First-principles data

Langmuir–Hinshelwood step EtCp_ad + O_ad → cyclo[C(CH2CH3)CCHCHCH]_ad + OH_ad on Ru(10-15) by harmonic transition-state theory on rev-vdW-DF2 (remark: this method missed its lab check on barriers) -> log₁₀(k_1/s⁻¹), forward step, per site with θ = 1 for each adsorbed reactant, T = 200 °C -1.6, log₁₀(k_1/s⁻¹), forward step, per site with θ = 1 for each adsorbed reactant, T = 300 °C 0.9, log₁₀(k_1/s⁻¹), forward step, per site with θ = 1 for each adsorbed reactant, T = 400 °C 2.7, log10(k_rev/s⁻¹) at 300 °C, per site at unit coverages 1.6
the reaction C2H2* + O* → CHC* + OH* on Rh(211) by harmonic transition-state theory on r2SCAN+rVV10//rev-vdW-DF2 (remark: the same calculation in rev-vdW-DF2 missed its lab check on barriers; the slab's lower magnetic state isn't used) -> log₁₀(k_1/s⁻¹), forward step, per site with θ = 1 for each adsorbed reactant, T = 200 °C 0.4, log₁₀(k_1/s⁻¹), forward step, per site with θ = 1 for each adsorbed reactant, T = 300 °C 2.7, log₁₀(k_1/s⁻¹), forward step, per site with θ = 1 for each adsorbed reactant, T = 400 °C 4.3, log10(k_rev/s⁻¹) at 300 °C, per site at unit coverages -3.3
O–P bond scission of PO* to O* + P* over Mo(321) by harmonic transition-state theory on optB88-vdW//rev-vdW-DF2 (remark: the same calculation in rev-vdW-DF2 missed its lab check on barriers) -> log10 k_fwd (s⁻¹) at 200 °C 12.8, log10 k_fwd (s⁻¹) at 300 °C 12.8, log10 k_fwd (s⁻¹) at 400 °C 12.8, log10(k_rev/s⁻¹) at 300 °C, per site at unit coverages 0.2
the reaction cyclo[CCCHCHCHCH]* + O* → cyclo[CCCCHCHCH]* + OH* on Ir(211) by harmonic transition-state theory on r2SCAN+rVV10//rev-vdW-DF2 (remark: the same calculation in rev-vdW-DF2 missed its lab check on barriers; the barrier may be too low, as DFT didn't follow the whole path) -> log₁₀(k_1/s⁻¹), forward step, per site with θ = 1 for each adsorbed reactant, T = 200 °C -6.1, log₁₀(k_1/s⁻¹), forward step, per site with θ = 1 for each adsorbed reactant, T = 300 °C -2.7, log₁₀(k_1/s⁻¹), forward step, per site with θ = 1 for each adsorbed reactant, T = 400 °C -0.4, log10(k_rev/s⁻¹) at 300 °C, per site at unit coverages -2.1